Simulation summary

Task: estimate the r2SCAN+rVV10 result for a shorted capacitor of polar (Pca21) Hf0.5Zr0.5O2 (001) between VO2-ended SrVO3(001) electrodes (8 cation planes thick, ordered alloy, cubic perovskite SrVO3 strained to fit the film, abrupt single-domain model, polarization counted from cubic fluorite, at the interface that the polarization points toward) (remark: not checked against measurements; the electrode is strained by up to 6.8%; an electrode reconstructed).
Answer: number of contacts from film Hf to electrode Sr, normalized by interface area 3.8 per nm², minimum distance between Hf in the film and Sr in the electrode 4.15 Å and average Hf(film)–Sr(electrode) bond length 4.15 Å